DFT results

We ran r²SCAN on CaCm2H8 in No. 71 and found that its field gradient Vzz (Ca) is 1.14 ×10²¹ V/m², its field gradient's asymmetry (Ca) is 0.39, its quadrupole coupling size (Ca) is 1.12 MHz and its highest NQR line (Ca) is 0.237 MHz. When AgPtSc in No. 63 is calculated with r²SCAN, the states at the Fermi level is 0.47 per eV per atom.